Simulation summary

We ran PBE on FeTiTaO₆ (P4₂nm) and found that its ρ_calc is 6.30 g cm⁻³, its E_hull (compound itself excluded from the hull) is 53 meV/atom and its crystal binding energy relative to isolated atoms is 6.54 eV/atom.